C, sheet / revPBE+D3(BJ) / work function 4.34 eV